Calculated properties

an O vacancy near the interface of amorphous La2O3 on amorphous SiO2, 2.4 Å into the amorphous La2O3 from interface 1 by r2SCAN (remark: one site in one model; shallow levels aren't counted; a charge that is stable in HSE06 wasn't tried in r2SCAN; a lower structure may be missing) => equilibrium trap charge state with E_F at E_v of a-La2O3 2 e, equilibrium defect charge in the n-type limit, E_F = E_C of amorphous La2O3 0.00 e
CH3C(CH2)OH/Pt(111) adsorption system by detailed balance with unit sticking on optB88-vdW//rev-vdW-DF2 (remark: the same calculation in rev-vdW-DF2 missed its lab check on binding energies) => base-10 logarithm of the desorption rate constant in s⁻¹ at 200 °C 2.3, base-10 logarithm of the desorption rate constant in s⁻¹ at 300 °C 5.0, base-10 logarithm of the desorption rate constant in s⁻¹ at 400 °C 6.9
a-In-Ga-O (cation ratio In:Ga = 1:2), Ga atom (with a share of the trapped electrons; neighbours O at 1.88, 1.96 and 2.00 Å; nearest metal In at 2.77 Å; 1.57 Å from the defect) at an O vacancy holding one H (charge -1; as H on metal; the missing O was bonded to 3 Ga; nearest metals Ga at 1.6 Å, In at 2.2 Å, Ga at 2.3 Å, Ga at 2.9 Å and Ga at 3.4 Å) by HSE06 on r2SCAN geometries (remark: such values missed their lab check; a learned potential made the glass; metals trap two of the electrons, and in HSE06 such forms are almost never as stable as charge +1) => nuclear quadrupole coupling constant C_Q of ⁷¹Ga 24.5 MHz, asymmetry η_Q of the quadrupole coupling tensor 0.64
the aqueous cleavage of the Si-H bond of SiH(NH2)2-H (a cluster model of hydrogen-rich nitride or polysilazane) by HF, 3 further explicit waters, etchant at 1 mol/L, associative path by PBE0-D3(BJ)/SMD//B3LYP-D4 (remark: this method missed its lab check) => G_rel of the reactant complex (RC) at 25 °C, with the infinitely separated reactants set to zero 4.1 kJ/mol, Gibbs free energy change at 25 °C from the separated reactants to transition state 1 (Si-F bond-forming step) 19.4 kJ/mol, Gibbs energy change from the separated reactants to the first intermediate (adduct) at 25 °C -47.5 kJ/mol, Gibbs free energy change from the free reactants to the second transition state (formation of the Si–O bond and 2 hydrogen transfers) at 25 °C 19.6 kJ/mol, Gibbs energy ΔG of the 2nd intermediate (addition complex) relative to the infinitely separated reactants at 25 °C -65.6 kJ/mol, relative free energy of TS3 with respect to the isolated reactants (Si-H scission and H transfer, at 25 °C) 15.0 kJ/mol
hydroxylated bixbyite Y2O3(111), with 3.1 bridging OH per nm², C atom (in C6H18N3Ti; bonded to 3 H and N; one of 6 alike) of the adsorbed product of the step O-H* + Ti(NMe2)4 → O-Ti(NMe2)3* + HNMe2, coverage 0.52 per nm² by PBEsol ΔSCF on r2SCAN+rVV10 geometries (remark: its lab check passed, but had no case like this; the product may have lower forms) => C 1s binding energy (referenced to the vacuum level of the adsorbate-free surface, calibrated to one measured line) 289.74 eV
gaseous B(OH), name: hydroxoboron by G0W0@ωB97X-D3(BJ)//ωB97X-D3(BJ) (remark: not checked against measurements) => IE of occupied level 4, numbered from the top with degenerate levels merged 21.4 eV, IE of occupied level 5, numbered from the top with degenerate levels merged 34.1 eV
EtOH adsorbed on bare β-Si3N4(10-10), adsorbed as the whole molecule, 0.76 per square nanometre by rev-vdW-DF2//r2SCAN+rVV10 (remark: not checked against measurements; a bond of the surface opens) => adsorption energy, negative when adsorption is favourable -1.91 eV
MoSi2 [I4/mmm], cadmium diffusing by the vacancy mechanism, Si-site substitutional–vacancy pair, vacancy also on the Si site by optB86b-vdW on r2SCAN geometries (remark: not checked against measurements; activation energies built on it missed their lab check) => barrier to migration parallel to the (001) plane 0.72 eV, upper limit on the migration energy for diffusion in all three dimensions 1.46 eV, maximum saddle-point energy of the dopant-moving jumps, with the lowest dopant–vacancy pair as zero 0.36 eV
aqueous reaction of water with the GeO2 model cluster Ge(OH)3-OGe(OH)3 that breaks the Ge–O bond, 1 extra explicit H2O, pure water, associative mechanism by ωB97M-V/SMD//B3LYP-D4 (remark: this method missed its lab check) => ΔG‡ at 25 °C (maximum rise in G from the reactants or any prior minimum) 71.4 kJ/mol, log₁₀(k_TST/s⁻¹) per bond (pure H₂O, 25 °C) 0.3
otherwise hydrogen-terminated diamond(110), reaction NH3(g) → NH2* + H* (dissociative adsorption) at two bonded surface atoms (bare C and bare C), 1.07 nm² slab cell by ωB97M-V//r2SCAN+rVV10 (remark: not checked against measurements) => adsorption energy of the reactant before it reacts (negative values mean binding) -0.25 eV, ΔE_rxn from the separated reactants to the product -2.31 eV
overall reaction Ni(CH2CHCH2)2(g) + AlI3(g) + (5/2)H2(g) = NiAl(s) + 2CH3CHCH2(g) + 3HI(g) by ωB97M-V with measured sublimation enthalpies and rev-vdW-DF2's formation energy of the solid (remark: this method missed its lab check) => 298 K reaction enthalpy -0.82 eV
GaN(0001) with 75% of the surface Ga atoms terminated by NH2 and 25% by NH3, after adsorption of 1.0 HCl/nm², reaction HCl(g) → HCl(surface, split or whole), lateral cell area of 1.05 nm² by rev-vdW-DF2//r2SCAN+rVV10 (remark: not checked against measurements; a rebuilt layer, which a real surface needn't reach; the polar slab has an unscreened field) => cumulative average reaction energy up to this coverage, starting from zero -1.31 eV
fifth transition state in the aqueous cleavage of the Si-P bond of SiF3-PH2 (a cluster model of phosphorus-doped silicon) by water, 3 further explicit waters, in pure water, associative path; at this point: Si-P breaks and H transfer by B3LYP-D4/C-PCM => Si-P bond distance (bond to the leaving group) 2.908 Å, imaginary-mode frequency ν_i (magnitude) 112 cm⁻¹
monolayer MoS2, one impact of a neutral 50 eV Ar atom, projectile launched 75° from the normal, aimed to miss one top-layer sulfur atom by 1.18 Å and another by 0.63 Å, 0 K substrate, depths taken from the highest host atom, negative above it by r2SCAN molecular dynamics (remark: one trajectory, not a mean) => distance of the incident particle from the nearest target atom 25.9 fs into the simulation 2.74 Å, distance of the incident particle from the nearest target atom 30.1 fs into the simulation 2.63 Å, distance of the incident particle from the nearest target atom 55.6 fs into the simulation 2.13 Å, distance of the incident particle from the nearest target atom 61.7 fs into the simulation 1.88 Å, distance of the incident particle from the nearest target atom 73.4 fs into the simulation 2.48 Å, distance of the incident particle from the nearest target atom 95.6 fs into the simulation 3.29 Å
HfZrO4 [Pc], chromium on the hafnium site (Cr_Hf), spin-polarized, total moment 3 μB at charge state -1 and 4 μB at charge state -2 by HISS + one-dimensional multiphonon theory with HSE06 coupling (remark: from an extrapolated curve; such values missed their lab check badly, and real capture can be far faster) => electron capture cross-section σ_n at 300 K via direct multiphonon emission, defect charge q = -1 before capture 4.5e-17 cm²
hexagonal La2O3 [P-3m1], Al on La's site next to Sr on La's site, charge 0, spin 1/2, about C1 symmetry, nucleus: La with 7 O at 2.33 to 2.70 Å, 2.63 Å from the atom with the most spin by DD-PBE0 on HSE06 geometries (remark: a lower, rearranged state exists; the isotropic part lacks core polarization) => isotropic hyperfine constant a_iso of ¹³⁹La 7.33 MHz, axial component T of the ¹³⁹La A-tensor (A∥ = a_iso + 2T) 27.0 MHz
HfO2 [Pca2_1], lanthanum-hydrogen pair (La_Hf–H_i), ground-state configuration in each charge state by DD-r2SCAN (remark: not checked against measurements) => defect relaxation volume in charge state -2 at E_F = E_VBM 16.5 Å^3, relaxation volume in charge state -2 with the Fermi level at the conduction band minimum 12.9 Å^3, gradient of formation energy against tensile biaxial strain, (001) plane, charge -2, p-type limit (E_F at VBM) -241 meV/%, linear coefficient of E_f(ε) for uniaxial stress in the [100] direction, ε > 0 in tension, charge state -2, ε_F at the VBM -44 meV/%
loss of one N(CH3)2 ligand from Hf(N(CH3)2)2(Cp)* to give Hf(N(CH3)2)(Cp)* and N(CH3)2* on the Hf/N termination of HfN(100) by optB88-vdW//rev-vdW-DF2 (remark: the same calculation in rev-vdW-DF2 missed its lab check) => E_TS − E_IS, with the adsorbed reactant as initial state 0.86 eV
rhombohedral Bi2Te3 [R-3m], interstitial Ar, in the growth that favours it most, with chemical potentials relative to the elements of 0 eV for Ar by r2SCAN+rVV10 with HSE06 band edges (remark: a lower state may be missing; not converged with the cell's size; not checked against measurements) => E_f(q = +2, E_F = E_VBM) 1.92 eV, E_f(q = 0, E_F = E_VBM) 1.91 eV, energy of defect formation with the Fermi level at the gap centre 1.91 eV
hydroxylated (0001) surface of α-Al2O3 with a bridging OH density of 15.3 nm⁻², O atom (in AlHO; bonded to H and Al) of the adsorbed product of the step (O)2AlCl* + H2O → (O)2Al(OH)* + HCl (earlier: AlCl3 monomer binds at O-H and loses Cl as HCl, then the grafted group loses Cl as HCl to another O-H), θ = 0.73 nm⁻² by HSE06 ΔSCF on r2SCAN+rVV10 geometries (remark: its lab check passed, but had no case like this; the product may have lower forms) => O 1s binding energy (referenced to the vacuum level of the adsorbate-free surface, calibrated to one measured line) 535.42 eV, ΔBE(O 1s) vs. the substrate peak 1.27 eV
the aqueous oxidation of the Si-Si bond of Si(OH)3-SiH2SiH3 (a cluster model of silicon) by H2O2, 3 further explicit waters, etchant at 1 mol/L, multistep oxidation by ωB97M-V/SMD//B3LYP-D4 (remark: this method missed its lab check) => G_rel of the reactant complex (RC) at 25 °C, with the infinitely separated reactants set to zero 20.7 kJ/mol, free energy of TS1 (Si–O formation with H transfer) relative to the isolated reactants at 25 °C 70.2 kJ/mol, ΔG(INT) vs. separated reactants (adduct, 25 °C) 70.2 kJ/mol, second transition-state free energy at 25 °C for silicon–oxygen bond formation with hydrogen transfer and cleavage of the Si–Si and O–O bonds, referenced to infinitely separated reactants 107.4 kJ/mol, G(product complex) − G(separated reactants) at 25 °C -524.2 kJ/mol
beta-Ga2O3, lithium-lithium pair (Li_Ga–Li_Ga), charge -1, spin 1/2, on the Ga site with 4 O at a mean 1.84 Å and the Ga site with 4 O at a mean 1.84 Å, about C2 symmetry, nucleus: Li with 4 O at 1.87 to 2.10 Å, part of the defect, 1.91 Å from the atom with the most spin, mean of 2 alike by PBEsol on HSE06 geometries => ⁷Li Fermi contact coupling A_iso -2.00 MHz, ⁷Li dipolar hyperfine coupling T (A∥ = a_iso + 2T) 1.82 MHz, net spin within the atom's Voronoi cell -0.001 electrons
the reaction Cu(hfac)(cod)* → Cu(cyclo[CH2CH2CHCHCH2CHCHCH])(hfac)* + H* on Al-terminated θ-CuAl2(001) precovered with 3.8 C2H5 per nm², 1.83 nm² cell, cod: 1,5-cyclooctadiene, hfac: hexafluoroacetylacetonate by harmonic transition-state theory on RPBE//rev-vdW-DF2 (remark: the layer rearranges into a higher form than its reference, and a lower one may exist; an adsorbed state may be short-lived; it may split as it lands; the surface itself rearranges; may be too fast, as any rise to the separated fragments isn't counted; the reactant is unbound in this method, so this means little) => base-10 logarithm of the forward reaction rate constant in s⁻¹ at 200 °C 0.0, base-10 logarithm of the forward reaction rate constant in s⁻¹ at 300 °C 2.3, base-10 logarithm of the forward reaction rate constant in s⁻¹ at 400 °C 4.0
amorphous In-Zn oxide (In:Zn = 1:5), Zn atom (bonded to 4 O at 1.97 to 2.00 Å), defect-free, quenched sample 3 by LAK on r2SCAN geometries (remark: such values missed their lab check; a learned potential made the glass) => C_Q(⁶⁷Zn) 5.0 MHz
interstitial O atom in the vicinity of the a-HfO2/a-Al2O3 interface, 1.7 Å from interface 1 in a-Al2O3, coordinated by 2 Al and 1 Hf in the +2 charge state and by 3 Al in the -2 charge state by HSE06 (remark: one site in one model; its depth differs with its charge) => total spin magnetic moment (q = -2) 0.00 Bohr magnetons, closest-neighbor bond length of the O atom, to Al, charge state -2 1.780 Å, intrinsic atomic orbital (IAO) partial charge of O in charge state -2 -0.92 e
rutile GeO2 [P42/mnm], As on Ge's site, charge 0, spin 1/2, about D2h symmetry, nucleus: As with 6 O at 1.93 to 1.96 Å, part of the defect and with the most spin by PBEsol on HSE06 geometries (remark: this charge is never the stable one) => net spin within the atom's Voronoi cell 0.230 electrons
reaction Co(EtCp)2* → Co(cyclo[C(CHCH3)CHCHCHCH])(EtCp)* + H* on Si-terminated CoSi2(111) precovered with 8.1 H per nm², simulation cell of 1.49 nm² in the surface plane by harmonic transition-state theory on RPBE//rev-vdW-DF2 (remark: the layer has a lower arrangement that the search missed; any barrier to entering the layer is left out; may be too fast, as any rise to the separated fragments isn't counted) => log10 γ (reaction probability per gas-phase collision with the surface, no blocking by the layer, 300 °C) -18.3
monoclinic ZrO2 [P21/c], Ca on Zr's site, charge -1, spin 1/2, about C1 symmetry, nucleus: Zr with 7 O at 2.04 to 2.24 Å, 2.12 Å from the atom with the most spin by r2SCAN on HSE06 geometries (remark: this charge is never the stable one; the isotropic part lacks core polarization; in a test radical the isotropic part was over 25% off the all-electron value) => Zr-91 spin-dipolar hyperfine constant A_dip (A∥ = A_iso + 2A_dip) 0.52 MHz
zinc blende GeSi, iron on the germanium site (Fe_Ge), ordered cell, defect charge -1, 1 unpaired spin by HSE06 (partly with r2SCAN force constants) + T-matrix (remark: not checked against measurements; leaves out scattering by the defect's spin or reorientation; rough, as its electronic state depends on the k-points; the real, disordered material conducts heat much less well) => lowest resonant phonon-scattering frequency, sharp or broad, from the scattering phase shifts 1.4 THz
InP [F-43m], P-site O in the core of the 30° P-core Shockley partial, Burgers vector 1/6⟨112⟩, line along ⟨110⟩, glide plane (111), core structure: glide set, with its core atoms paired along the line, one defect per 16.7 Å of line by dielectric-dependent r2SCAN hybrid on r2SCAN geometries (remark: the same calculation in r2SCAN missed its lab check in Si; includes the potential of a charged line, which depends on the cell) => E_b to the dislocation (E_b > 0 attractive), E_F at midgap, q_core = -1, q_bulk = +1 1.07 eV
amorphous In-Ga-Zn-O (In:Ga:Zn = 2:3:1), Ga atom (bonded to 5 O; 3.98 Å from the defect) at an O vacancy (charge +2; the missing O was bonded to 1 In and 2 Ga; nearest metals Ga at 1.9 Å, Ga at 2.3 Å, In at 2.5 Å, In at 3.0 Å and Ga at 3.2 Å) by HSE06 on r2SCAN geometries (remark: such values missed their lab check; a learned potential made the glass) => nuclear quadrupole coupling constant C_Q of ⁷¹Ga 17.6 MHz
amorphous Ga-Zn oxide (Ga:Zn = 5:1), Ga atom (bonded to 4 O at 1.82 to 1.90 Å), defect-free, quenched sample 8 by r2SCAN with semicore states (remark: such values missed their lab check; a learned potential made the glass) => nuclear quadrupole coupling constant C_Q of ⁷¹Ga 9.7 MHz